Simulation summary

crystal; functional; remark; formation energy (against CH4(g) and H2(g)) [eV]
cyclo-C(CHCH3)CCHCHCH_ads at the Ru(10-15) surface; optB88-vdW//rev-vdW-DF2; the same calculation in rev-vdW-DF2 missed its lab check; 5.23